rev-vdW-DF2 predicts that CTe2 (Pa-3) (remark: doubtful: it includes the strain energy of another functional's geometry) has a relative energy vs. the Ibam polymorph of 294.4 meV/atom.